When Cs₃O₃SV [P2₁/m] is calculated with r²SCAN+rVV10, the calculated min. direct gap is 3.44 eV.

When intermetallic Sr₃CaCu [P2₁/m] is calculated with r²SCAN, the electron occupation of the 3d subshell per copper atom is 9.9 and the barycentre of the filled part of the Cu 3d band referenced to the Fermi energy is -2.92 eV.

We ran r²SCAN on NO₅Sr₂Ta₂ [P4/mmm] and found that its ε1 at 633 nm is 1.5 and its imaginary part of the relative permittivity at 633 nm is 0.29.

When YbB4 [P4/mbm] is calculated with r²SCAN, the average Yb Bader charge is 1.58 e and the average B Bader charge is -0.39 e.

We ran r²SCAN on intermetallic SrY₂In₃ [P4/mmm] and found that its C11 is 55.9 GPa, its C12 is 45.2 GPa, its C13 is 40.8 GPa, its C33 is 64.5 GPa, its C44 is 38.8 GPa and its C66 is 42.5 GPa.

We ran r²SCAN on intermetallic VNi₂PdPt [P2₁/m] and found that its imaginary part of the interband dielectric function at 0.5 eV is 132, its imaginary part of the interband dielectric function at 0.75 eV is 90, its imaginary part of the interband dielectric function at 1 eV is 64, its imaginary part of the interband dielectric function at 1.25 eV is 52, its imaginary part of the interband dielectric function at 1.5 eV is 49 and its imaginary part of the interband dielectric function at 2 eV is 40.

We ran HSE on the calcium plutonium sulfide Ca₅PuS₆ [C2/m] and found that its calculated spin-resolved band gap (one channel) is 3.40 eV.

When chalcopyrite silver gallium disulfide [I4̄2d] is calculated with r²SCAN, the electric field gradient Vzz at S is -8.23 ×10²¹ V/m², the S-site field-gradient asymmetry parameter is 0.87, the unsigned quadrupole coupling constant (QCC) of S is 13.8 MHz and the highest-frequency S NQR line is 7.73 MHz.

We ran r²SCAN on the tantalum iron boride Ta₂FeB₂ [Cmmm] and found that its atomic volume is 11.3 Å^3/atom.

We ran r²SCAN+rVV10 shifted to the HSE06 gap on C₁₀H₁₀O₂S₂ [C2/c] and found that its index of refraction at 589 nm for light polarized perpendicular to the ab-plane is 1.71, its refractive index nb at 589 nm is 1.81 and its refractive index along the a axis at 589 nm is 2.01.

We ran r²SCAN on the radium cerium oxide Ra₂CeO₄ [Pbam] and found that its calculated min. direct gap (incl. SOC) is 2.35 eV.

We ran r²SCAN on intermetallic SrNi₅Sn₂ [Immm] and found that its atomic volume is 16.7 Å^3/atom.

We ran r²SCAN on intermetallic Y₃Ni₈Rh [R3̄m] and found that its resistivity × MFP, worst axis is 19.2 ×10⁻¹⁶ Ω m² and its degree of spin polarization of the current is -3 %.

When the zirconium nickel germanide Zr₃Ni₆Ge₅ [Pmmn] is calculated with r²SCAN, the ωp is 2.19 eV, the rms electron group velocity at EF is 2.44 ×10⁵ m/s, the ρλ is 27.5 ×10⁻¹⁶ Ω m², the min. plasma freq. is 1.47 eV, the largest principal plasma frequency is 3.00 eV and the best-axis ρλ is 16.0 ×10⁻¹⁶ Ω m².

When the francium beryllium arsenide FrBe₄As₃ [P4/mmm] is calculated with r²SCAN, the mean Bader atomic volume of francium is 36.5 Å³, the mean Bader atomic volume of beryllium is 2.7 Å³ and the mean Bader atomic volume of arsenic is 35.6 Å³.

When the potassium zinc indium fluoride KZnInF₆ [P3̄1c] is calculated with r²SCAN shifted to the HSE06 gap, the long-wavelength refractive index is 1.40, the high-frequency dielectric constant is 1.97, the refractive index at 589 nm is 1.41, the zero-frequency electronic birefringence Δn(0) is 0.017, the birefringence value (Δn) at λ = 589 nm is 0.018 and the Abbe number is 89.